Task: estimate the ωB97X-D3(BJ) result for gaseous Au(PF3) (name: (trifluorophosphine)gold).
Answer: Au partial atomic charge (Hirshfeld) -0.10 e, sum of Hirshfeld atomic charges over the PF₃ ligand 0.09 e, Hirshfeld spin population on the Au atom 0.85 and Hirshfeld spin population on the trifluorophosphine ligand 0.15

Q: What does r²SCAN+rVV10 give for O-bonded H_i⁺ at the (10-10) 180° domain wall in w-ZnO (zigzag IDB*, defect charge +1 e, 1 defect/101 Å² of domain wall)?
A: The shortest H bond length at the most stable site at the domain wall is 0.97 Å, the QTAIM (Bader) net charge of H at its lowest-energy position at the domain wall is 0.55 e, the shortest H bond length in the preferred domain is 0.97 Å and the Bader charge on H in the energetically favoured domain is 0.53 e.

Task: estimate the r²SCAN result for an O atom (bonded to 1 In, 1 Ga and 1 Zn; 3.68 Å from the defect) at interstitial H (charge +1; as a hydroxyl; nearest metals In at 2.6 Å, In at 2.6 Å, Zn at 3.7 Å, Zn at 3.7 Å and Zn at 3.8 Å) in amorphous InGaZnO4 with a low mass density of 4.75 g cm⁻³ (remark: such values missed their lab check; a learned potential made the glass).
Answer: ¹⁷O quadrupolar coupling constant C_Q 5.90 MHz and asymmetry parameter η of the electric field gradient tensor 0.29

Q: What does RPBE//r²SCAN+rVV10 give for the removal of one surface atom as PF3(g) on clean InP(110) surface after uptake of 5.4 F atoms/nm² (1.47 nm² surface cell) (remark: not checked against measurements; a rebuilt layer, which a real surface needn't reach; an upper bound)?
A: The energy of removal at the most favourable site found, using surface ligands where any are needed is 2.18 eV.

Q: What does r²SCAN give for tetragonal (P42/nmc) ZrO2 (clamped to the polar phase's (101) plane at -2% biaxial strain, in its own lowest orientation) (remark: not checked against measurements)?
A: The one third of the trace of the optical dielectric tensor is 5.07.

Q: What does r²SCAN give for interstitial Cu in cubic Sc2O3 [Ia-3] (in the lowest form on its migration path) (remark: a rival form or path lies close; not checked against measurements)?
A: The lowest diagonal component of the elastic dipole tensor in its principal axes, for charge state +1 and a Fermi level at the valence band edge (positive if it swells the crystal) is 6.8 eV, the elastic dipole tensor, middle principal component, q = +1, E_F at VBM, positive if the defect expands the lattice is 9.2 eV and the maximum eigenvalue of the elastic dipole tensor P_ij for q = +1 and E_F = E_VBM (positive = expansive) is 9.2 eV.

Q: What does HSE06 ΔSCF on r²SCAN+rVV10 geometries give for a surface F atom (bonded to 3 Y; 0.2 Å below the surface's top heavy atom; one of 3 alike) of fluorinated bixbyite Y2O3(111) at a bridging F coverage of 3.1 nm⁻² (remark: its lab check passed, but had no case like this)?
A: The vacuum-referenced F 1s core-level binding energy calibrated against one experimental peak is 689.97 eV.

Q: What does DD-RSH-CAM + a hydrogenic model with r²SCAN's band mass give for a Si substitutional on Al in rhombohedral LaAlO3 (remark: r2SCAN misplaces the host's 4f levels; the host's gap may be too wide; this method missed its lab check)?
A: The (+/0) donor level above the valence band is 6.37 eV and the (+/0) donor level below the conduction band is 0.01 eV.